Computed values

PBE+U run on Fe3Co3B4O12 (R3) finished: V/N = 11.4 Å³/atom
PBEsol run on AuSn2 (I4/mmm, No. 139) finished: heat of formation = -0.09 eV atom⁻¹ [experiment: AuSn2 (Pbca): formation enthalpy -10.14 kcal/mol (298.15 K)]
PET-MAD-S 1.6 (machine-learned potential) run on InSe (indium(II) selenide) (P63mc, No. 186) finished: total energy with respect to the I4/mcm structure = 177.0 meV per atom
PBE run on Hf2Zr4Ni3Pt3Ge6 (P-4m2, No. 115) finished: calculated bandgap = 0.48 eV
PET-MAD-S 1.6 (machine-learned potential) run on ScVSi2 (Pmc21, No. 26), +3% [001] uniaxial strain finished: energy difference ΔE with respect to the unstrained lattice = 5.676 meV per atom, longitudinal stress in uniaxial tension (+) or compression (−) = 4.079 GPa
PBE run on Ni2P (P-62m), -3.6% uniaxial strain along [0001] finished: average DOS within approximately ±0.2 eV of the Fermi level = 0.624 states/eV per atom, longitudinal stress in uniaxial tension (+) or compression (−) = -4.546 GPa
PBEsol run on SrPtSb (P-6m2), on the lattice of BaPtSb (remark: doubtful: the k-mesh, or the interpolation on it, may be too coarse) finished: average DOS within approximately ±0.2 eV of the Fermi level = 0.533 states/eV per atom, Fermi velocity averaged over the Fermi surface = 5.577 10⁵ m/s
PBE+D3(BJ) run on CuAsBr4 (C2/m) finished: minimum optical phonon frequency ω_min at the Γ point (imaginary modes negative) = -41.05 cm^-1
PBEsol run on HfSnS2Se2 (C2) finished: V/N = 29.1 Å³/atom
PBE run on CsMnF3 (Pm-3m), on the lattice of CsTiF3 finished: magnetic moment per atom = 1.00 μB/atom
PBEsol run on Y3Sc2N5 (R-3m, No. 166) finished: elastic tensor component C44 = 136.9 GPa
PET-OMat-S+D3(BJ) (machine-learned potential) run on Na3SbS3 (R3c) finished: elastic tensor component C44 = 20.37 GPa, ν_VRH = 0.245, v_L (polycrystal) = 4.083 km s⁻¹, polycrystalline transverse sound velocity = 2.372 km s⁻¹, elastic-constant Debye temperature T_D = 280.9 K
LDA run on GeSb2Te4 (GST-124) (R3m, No. 160) (remark: doubtful: it includes the strain energy of another functional's geometry) finished: heat of formation = -0.09 eV atom⁻¹ [experiment: GeSb2Te4 (layered tetradymite-like, R-3m): formation enthalpy -79.14 kJ/mol (298 K, silver-saturated, extrapolated from 455-505 K, EMF of galvanic cells)]
PBEsol run on Fe2NiPtB4 (Pm, No. 6) finished: heat of formation = -0.28 eV atom⁻¹
PBE run on TiV2WN4 (Pmm2, No. 25), (001) biaxial strain, ε = -0.8% finished: average DOS within approximately ±0.2 eV of the Fermi level = 0.155 states/eV per atom, energy difference ΔE with respect to the unstrained lattice = 3.097 meV per atom, mean biaxial stress (tension positive) = -6.407 GPa
LDA run on AgTlSTe (P1, No. 1) (remark: doubtful: it includes the strain energy of another functional's geometry) finished: heat of formation = -0.07 eV atom⁻¹
LDA run on ZrTiVN3 (P3m1), +1.6% uniaxial strain along [1-100], other dimensions held finished: average DOS within approximately ±0.2 eV of the Fermi level = 0.530 states/eV per atom
PET-OMAD-S (machine-learned potential) run on Ge2Si3 (R-3m), +3% biaxial strain in the (11-20) plane finished: V/N = 22.0 Å³/atom
MS2 run on BaNbMnAs2 (I-4m2, No. 119) (remark: doubtful: it includes the strain energy of another functional's geometry) finished: heat of formation = -0.72 eV atom⁻¹
rev-vdW-DF2 run on GaS (gallium monosulfide), free-standing 2D crystal (remark: doubtful: the cell isn't fully relaxed) finished: ionization potential = 6.23 eV
PBEsol run on PbGe5 (C2/m, No. 12) finished: average DOS within approximately ±0.4 eV of the Fermi level = 0.207 states/eV per atom
PET-OMat-S (machine-learned potential) run on Re3Co3Pt2 (Amm2) finished: compression modulus = 251 GPa
PBEsol run on LiMnF3 (Pm-3m, No. 221) finished: V/N = 13.7 Å³/atom
PBE run on cubic perovskite lead(II) titanate finished: hole eff. mass (directional harmonic avg.) = 0.448 m₀
PBEsol run on ordered Si0.1Ge0.9 (Imm2, No. 44) finished: calculated bandgap = 0.22 eV
PBEsol run on Zr2TaNbSi4 (P2/m, No. 10), (100) biaxial strain, ε = -1% finished: V/N = 17.6 Å³/atom
HSE06@PBE run on Al2GaBAs4 (P-42m), -1.2% biaxial strain in the (001) plane finished: calculated bandgap = 1.24 eV
GFN1-xTB (tight binding) run on ordered PbSe0.125Te0.875 (C2/m, No. 12), -1.6% [010] uniaxial strain finished: energy difference ΔE with respect to the unstrained lattice = 1.217 meV per atom, longitudinal stress in uniaxial tension (+) or compression (−) = -0.778 GPa
PBE run on AgCuS (P4/nmm) (remark: doubtful) finished: average DOS within approximately ±0.2 eV of the Fermi level = 0.080 states/eV per atom
PBEsol run on CoBr2 (cobaltous bromide), free-standing 2D crystal, under an in-plane biaxial strain of +1.5% finished: average distance from each atom to its closest neighbor = 2.542 Å, thickness t measured between outermost atomic centres = 2.803 Å, shortest Br–neighbor distance in the first coordination shell = 2.542 Å, maximum distance from Br to its first-shell neighbors = 2.542 Å
GFN1-xTB (tight binding) run on 21R-carborundum (R3m, No. 160), +2.25% [0001]/[1-100] shear strain finished: calculated bandgap = 2.12 eV [experiment: unstrained SiC (21R, R3m): band gap 2.86 eV (4.2 K, indirect, exciton gap (exciton binding energy not added))]
revPBE run on ordered W0.125Mo0.875N (Cm, No. 8), at a pressure of 6 GPa finished: V/N = 10.1 Å³/atom